Calculations on a free-standing ZrO2 slab (parent phase: monoclinic P21/c, orientation: (-111), cation layers: 6) (with 2 H2O taken up on each face, doped with 1 Si for Zr per 44 Å² cell, dopants in the second cation layer) with r2SCAN+rVV10 (remark: not checked against measurements) yield an average change in bond vectors upon doping, cation layer 1 counted from the surface near the dopants of 0.32 Å, an average change in bond vectors upon doping, cation layer 2 counted from the surface near the dopants of 0.64 Å, an average change in bond vectors upon doping, cation layer 3 counted from the surface near the dopants of 0.15 Å, an average change in bond vectors upon doping, cation layer 4 counted from the surface near the dopants of 0.07 Å, an average change in bond vectors upon doping, cation layer 5 counted from the surface near the dopants of 0.04 Å and an average change in bond vectors upon doping, cation layer 6 counted from the surface near the dopants of 0.03 Å. With r2SCAN+rVV10, we obtain for a free-standing ZrO2 slab (parent phase: monoclinic P21/c, orientation: (-111), cation layers: 6) (bare, doped with 1 Al for Zr and 1 F for O per 44 Å² cell, dopants in the middle layers) (remark: not checked against measurements) a mean doping-induced bond-vector change in cation layer 1 from the surface, averaged over both faces of 0.04 Å, a mean doping-induced bond-vector change in cation layer 2 from the surface, averaged over both faces of 0.07 Å and a mean doping-induced bond-vector change in cation layer 3 from the surface, averaged over both faces of 0.18 Å.